| crystal | space group | case | method | net magnetic moment [μB/atom] | measured |
|---|---|---|---|---|---|
| MnFeB<sub>2</sub> | - | film, in (100) orientation,, thickness ≈ 7 Å, indices referred to the ordered cell | r²SCAN | 1.0 | - |
| nickel | - | - | GGA-PBE | 0.6 | saturation moment per atom = 0.6 μB (fcc) |
| Fe3NiSb7As | Pm | - | GGA-PBE | 0.2 | - |
| hexagonal MnCoGe | P63/mmc | (11-20) surface, 4.1 Å film | GGA-PBE | 1.5 | - |